orthorhombic SmF<sub>3</sub> / GW (G₀W₀@r2SCAN) (remark: 4f levels left out) / calculated min. direct gap: 12.13 eV / quasiparticle weight at the valence band maximum: 0.80 / quasiparticle renormalization factor Z at the CBM: 0.88
Nb<sub>2</sub>Te<sub>4</sub>O<sub>13</sub> (space group P-1, No. 2) / r2SCAN shifted to the HSE06 gap / photon energy hν at the 1 per micron onset of direct absorption: 4.03 eV / calculated excess of the optical onset over the energy gap: 0.17 eV / photon energy hν at the 10 per micron onset of direct absorption: 4.46 eV / direct optical absorption coefficient α at λ = 589 nm: 0.00 per μm / ideal solar conversion efficiency of a 0.5 micron thick PV cell without phonon-assisted absorption: 0.0 %
WUK<sub>2</sub>O<sub>6</sub> (space group I4/mmm, No. 139) / r2SCAN+U shifted to the HSE06 gap / RI at 589 nm (polarization ⊥ c): 2.75 / c-axis refractive index at 589 nm: 2.32
TlSnSe3 (space group P-1) / r2SCAN+rVV10 / volume: 29.2 A^3/atom
CuCaF<sub>6</sub> (space group C2/m, No. 12) / r2SCAN meta-GGA / energy offset ΔE to the next same-spin valence band: 0.41 eV
GaIr<sub>2</sub>MgSc<sub>4</sub> (space group R-3m, No. 166) / r2SCAN meta-GGA / unscreened plasma energy of the conduction electrons: 3.02 eV / unscreened plasma energy (minimum over polarisation directions): 2.63 eV / lowest plasmon energy ħω_pl: 13.55 eV / α<sub>s</sub> (opaque sample): 50 % / light transmittance τ<sub>v</sub> of a 10 nm layer: 39 % / bandwidth of hyperbolic dispersion: 0.00 eV
Zr4GaSn (space group P4/mcc) / r2SCAN meta-GGA / per-atom electron population of the occupied Sn(5s) states: 1.3 / mean energy of the filled tin 5s states measured from the Fermi level: -7.91 eV / per-atom electron population of the occupied Sn(5p) states: 3.0 / mean energy of the filled tin 5p states measured from the Fermi level: -2.78 eV
AlIrCoNb (space group F-43m, No. 216) / r2SCAN+SOC / spin-only magnetisation: 0.40 T
K3Sc3HfTe8 (space group R-3m) / r2SCAN+rVV10 / formation energy from the elements: -1.38 eV atom⁻¹
TaNiBiO<sub>6</sub> (space group P4<sub>2</sub>nm, No. 102) / r2SCAN+U / net magnetic moment μ: 0.00 μ_B/atom
LaMn2Si2C (space group P4/mmm) / r2SCAN meta-GGA / net magnetic moment μ: 0.00 μ_B/atom
InCu<sub>6</sub>Sr<sub>12</sub> (space group Im-3, No. 204) / r2SCAN meta-GGA / absorption cross section per unit volume of a small sphere in water from 400 to 700 nm: 36 μm²/μm³ / absorption cross section per unit volume of a small sphere in water from 700 to 1350 nm: 9.0 μm²/μm³